{"formula": "tetragonal Cu2Bi2O2SSe", "sg": "P4mm", "xc": "rVV10", "volume per atom [Å^3/atom]": 17.5}
{"formula": "(1 0 0) monoclinic TaNb6Mo2 surface", "sg": "C2/m", "case": "19.5 Å thick", "xc": "PBEsol", "surface formation energy [J m⁻²]": 3.10}
{"formula": "TaNb2Mo5C8", "sg": "Pm", "xc": "PET-OMAD-S (machine-learned potential)", "speed of sound (shear waves, polycrystal) [km/s]": 4.467, "θ_D from elastic constants [K]": 672.4}
{"formula": "monoclinic ordered Sc0.5In0.5N", "sg": "Pm", "case": "Si(In) defect (site 1 of 3), 1 of 6 replaced", "xc": "HSE06", "remark": "doubtful: it includes the strain energy of another functional's geometry", "energy of substitution [eV]": 0.31}
{"formula": "half-Heusler TiRhSb", "sg": "F-43m", "xc": "LDA", "direction-averaged optical dielectric constant": 19.30, "polarization-averaged long-wavelength refractive index": 4.393, "refractive index difference n_e − n_o": 0.000}
{"formula": "rhombohedral Te4O9", "sg": "R-3", "case": "Nb(Te) defect (6-fold site), 1 of 8 replaced", "xc": "r2SCAN+rVV10", "energy of substitution [eV]": -4.88}
{"formula": "Ag2AuIn", "sg": "Imm2", "xc": "PBEsol", "ΔE_mix vs. I4/mmm Ag3In and I4/mmm Au3In [meV per atom]": -36.17}
{"formula": "monoclinic Au7AgSn2Sb2", "sg": "C2/m", "xc": "LDA", "near-Fermi-level density of states (DOS, window half-width ≈ 0.4 eV) [states/eV per atom]": 0.402}
{"formula": "rhombohedral ScSiSe3", "sg": "R-3", "xc": "r2SCAN+D3(BJ)", "volume per atom [Å^3/atom]": 24.2}
{"formula": "orthorhombic Sc4AsS2", "sg": "Cmcm", "xc": "PBEsol", "heat of formation [eV atom⁻¹]": -1.61}
{"formula": "monoclinic ordered W0.5Mo0.5P1.25As0.75", "sg": "Cm", "case": "V(P) (q = 0) defect (next to 2 Mo, 1 P and 2 W), 36-atom cell, chemical potentials of the pure elements", "xc": "r2SCAN+SOC", "remark": "doubtful: it includes the strain energy of another functional's geometry", "defect formation energy [eV]": 3.60}
{"formula": "orthorhombic TiRhZn", "sg": "Cmcm", "xc": "r²SCAN", "heat of formation [eV atom⁻¹]": -0.63}
{"formula": "monoclinic V5CrC4", "sg": "Cm", "xc": "r²SCAN", "volume per atom [Å^3/atom]": 9.6}
{"formula": "rhombohedral La3Pt2", "sg": "R-3", "case": "Lu(La) defect (10-fold site), 1 of 18 replaced", "xc": "HSE06", "near-Fermi-level density of states (DOS, window half-width ≈ 0.4 eV) [states/eV per atom]": 0.780}
{"formula": "monoclinic ordered Mg0.5Zn0.5S0.875Se0.125", "sg": "Pm", "case": "V(Zn) (q = 0) defect (site 3 of 4), 32-atom cell, chemical potentials of the pure elements", "xc": "r²SCAN", "defect formation energy [eV]": 4.59}
{"formula": "Co3Ni2", "sg": "R-3m", "xc": "r2SCAN-L", "near-Fermi-level density of states (DOS, window half-width ≈ 0.2 eV) [states/eV per atom]": 1.063, "spin polarization around the Fermi energy [%]": -72.98, "maximum atom-resolved spin moment [μB]": 1.701}